First-principles data

DFT-r2SCAN gives a nanosheet of tin(IV) sulfide (SnS$_2$) an EA of 5.2 eV.
WC gives Mg2AgCd (space group Fm-3m) (at 2 GPa) (remark: without LO-TO splitting) an ω$_{max}$(Γ) of 255 cm^-1.
DFT-PBE predicts that alpha-quartz germanium oxide (space group P3$_2$21) (-1% biaxial strain in the (10-10) plane) has a strain energy of 0.986 meV/atom and a mean in-plane stress σ$_∥$ (positive = tensile) of -0.851 GPa.
GLLB-SC gives Ge5SnN8 (space group I-4) a CBM effective mass of 0.20 m_e.
DFT-PBEsol predicts that C$_4$HfZr$_3$ (space group Pm$\bar{3}$m) has a lattice parameter along the a axis of 4.653 Å, a D$_{calc}$ of 8.243 g/cc, an avg. NN distance r$_{NN}$ of 2.327 Å, a minimum first-shell distance around C of 2.327 Å and a largest C–ligand distance in the first coordination shell of 2.327 Å.
revPBE predicts that a nanosheet of molybdenum(IV) selenide (MoSe$_2$) has a valence band maximum below the vacuum level of 5.2 eV.
DFT-PBEsol gives CuMnSb (space group I$\bar{4}$m2) (+1% uniaxial strain along [110]) a mean ε$_{trans}$ of -0.398 %.
DFT (LDA) predicts that Br$_2$F$_2$Ti (space group Cmmm) (+1.6% biaxial strain in the (010) plane) has a theoretical E$_g$ (direct) of 0.617 eV.
GW (G0W0 from PBE) gives BePS$_4$Y$_3$ (space group P$\bar{4}$3m) (-4.5% biaxial strain in the (001) plane) a theoretical energy gap of 2.1 eV.
DFT-PBE predicts that IrNi$_3$Si$_4$ (space group Pm) (+2% biaxial strain in the (100) plane) has a near-Fermi-level density of states (DOS, window half-width ≈ 0.2 eV) of 0.287 states/eV per atom and a mean in-plane stress σ$_∥$ (positive = tensile) of 4.880 GPa.
DFT-PBEsol predicts that Ag$_5$La (space group P6/mmm) has a formation energy from the elements of -0.2 eV per atom.
PBE+SOC predicts that a sheet of WTe2 has a hole effective mass (harmonic mean over directions) of 0.290 m_e.
DFT-PBEsol predicts that Cu$_4$Ni (space group R$\bar{3}$m) (+1.2% shear strain between [1-100] and [0001]) has a near-Fermi-level density of states (DOS, window half-width ≈ 0.2 eV) of 0.472 states/eV per atom and a strain energy of 0.362 meV/atom.
DFT-PBE gives Co$_2$NiPtSi$_4$ (space group Pm) a near-Fermi-level density of states (DOS, window half-width ≈ 0.2 eV) of 0.304 states/eV per atom.
DFT-PBE gives a nanosheet of gallium(II) telluride (GaTe) (+0.75% biaxial strain in its plane) (remark: doubtful) a CBM effective mass of 0.29 m_e.
DFT-PBEsol predicts that 2H-copper(I) gallium oxide (space group P6$_3$/mmc) (+3% biaxial strain in the (0001) plane, other dimensions held) has a CBM effective mass of 0.46 m_e.